DFT results

We ran PBEsol+DMFT on the (100) surface of VFePtPd (space group I-4m2) (3.8 Å film) and found that its largest paramagnetic-state d-shell local moment at long times is 2.831 μB and its largest instantaneous d-shell magnetic moment is 2.941 μB.